Calculated properties

formula  symmetry  system  method  remark  E_f [eV atom⁻¹]  measured
monoclinic V3Hf2Ta3C8  P2/m  -  hybrid DFT (HSE06)  doubtful: it includes the strain energy of another functional's geometry  -0.71  -
orthorhombic HfNb6C2N5  Imm2  -  PET-MAD-S 1.6 (machine-learned potential)  -  -1.14  -
orthorhombic Y4SiPTeSe  Imma  C2/m site ordering, fraction of unlike pairs = 100%  DFT (PBEsol)  -  -1.43  -
monoclinic La2ScGaO6  C2/m  -  DFT (PBEsol)  -  -3.18  -
monoclinic Ti2Cr6C4AsP3  Cm  -  SevenNet-0 (machine-learned potential)  -  -0.48  -
K2Au2SnTe4  C222  -  hybrid DFT (HSE06)  -  -0.49  -
tetragonal TiNb5Ir2  P-4m2  -  DFT (r2SCAN)  -  -0.54  -
tetragonal Zn2SnSiAs4  I-4  -  DFT (PBEsol)  -  -0.15  -
tetragonal AgZnVO4  I-4  -  MS-B86bl  -  -1.50  -
rhombohedral BaLaBiZrO6  R3  -  DFT (r2SCAN)  -  -2.98  -
monoclinic HfTaW2Si4C8  Cm  -  DFT (r2SCAN)  -  0.01  -
tetragonal OsIn3  P42/mnm  -  r2SCAN+rVV10  -  -0.05  -
2H-SiC  P63mc  started as wurtzite  DFT-LDA  -  -0.26  SiC (3C, F-43m): formation enthalpy -62.7 kJ/mol (298 K)
Zn4S3Se  P3m1  -  DFT (PBEsol)  -  -0.77  -
Ta2WTiSe8  P-6m2  -  r2SCAN+D3(BJ)  -  -0.89  -
trigonal SnMn3STe3  P3m1  -  DFT (PBEsol)  -  0.02  -
Cs2YBiS4  P2/m  -  DFT (PBEsol)  -  -1.36  -
rhombohedral CsNa2Bi  R3m  -  SevenNet-0 (machine-learned potential)  -  -0.37  -
tetragonal MgMnZn2N  P4/mmm  -  LAK  not the ground state; doubtful  0.14  -
rhombohedral In3AlP4  R-3m  -  DFT (PBEsol)  -  -0.09  -
monoclinic C3H6S  P21/c  -  r2SCAN+D4  -  -0.09  -
orthorhombic Ni7LiCu4  Pmm2  -  TM  doubtful: it includes the strain energy of another functional's geometry  0.03  -
C6H18N8O6Se2  P-1  -  PBEsol+D3  doubtful: it includes the strain energy of another functional's geometry  -0.64  -
tetragonal Hf2NbGe2  P4/mbm  -  PET-OMat-S (machine-learned potential)  -  -0.69  -